Simulation summary

At the PBE level, Pb4SnTe5 (I4/mmm) (remark: without LO-TO splitting) shows a maximum zone-center phonon frequency (no LO-TO splitting) of 106 cm⁻¹. At the PBEsol level, BaSrZr2O6 (Pmm2) shows an E_f of -3.35 eV per atom.